TaNbV2Al2 (space group Imm2, #44) | RPA@r2SCAN | ΔH_mix relative to TaVAl (Imma) and NbVAl (Imma) 2.578 meV per atom